Simulation summary

Compound	System	Functional	Remark	Result
an In vacancy with added 2 H near the interface of amorphous Al2O3 on amorphous In3GaZn2O8	2.3 Å into the amorphous In3GaZn2O8 from interface 1	TASK	one site in one model; a metastable level in HSE06; the glass itself may hold the carrier; the same calculation in HSE06 missed its lab check	ε(+1/0) − E$_{VBM}$, a-In$_3$GaZn$_2$O$_8$ 1.28 eV
oxygen vacancy near the a-HfO$_2$/a-In$_3$GaZn$_2$O$_8$ interface	d = 1.7 Å from interface 1 into a-In$_3$GaZn$_2$O$_8$, first shell 1 Ga / 2 In / 1 Zn	DFT-HSE06	one site in one model; a metastable level; the glass itself may hold the carrier; a nearby site is lower; a lower state of another sort isn't counted; a lower structure may be missing; this method missed its lab check	ε(+2/+1) − E$_{VBM}$, a-In$_3$GaZn$_2$O$_8$ 2.24 eV; CTL (+2/+1) depth below the a-In$_3$GaZn$_2$O$_8$ CBM 0.02 eV; ε(+2/+1) − E$_{VBM}$, a-HfO$_2$ 2.59 eV; CTL (+2/+1) depth below the a-HfO$_2$ CBM 2.96 eV